Simulation summary

[PBEsol] PdNi3Ge2Si2 (Pm), at 10 GPa: distance from Pd to its farthest first-shell neighbor = 2.940 Å, relative volume change = -5.249 %
[PBEsol] Fe3Co4PtPd4 (Pmm2): distance from Pd to its farthest first-shell neighbor = 2.641 Å